RbKAu2 [R-3m] / DFT (r2SCAN) / net magnetization 0.0 Bohr magnetons per atom
monoclinic Sr2SiSe4 [P21, monoclinic] / r2SCAN+rVV10 / D_calc 4.45 g/cc / decomposition energy (negative if stable) -37 meV/atom / cohesive energy per atom 4.41 eV atom⁻¹
rhombohedral Au3ScCl6 [R-3, rhombohedral] / DD-r2SCANH with spin-orbit coupling / theoretical energy gap 3.2 eV
YMgCdIn [Pmmm] / r2SCAN, harmonic / lowest zone-center optical phonon frequency from r2SCAN (imaginary modes shown as negative) 69 cm^-1 / r2SCAN wavenumber of the highest optical mode at Γ excluding the non-analytical term 213 cm^-1 / lowest phonon frequency at cell-doubling wave vectors from r2SCAN (negative values denote imaginary modes) -25 cm^-1 / most negative vibrational frequency with the r2SCAN meta-GGA (0 if all frequencies are real) -25 cm^-1 / highest r2SCAN phonon frequency 221 cm^-1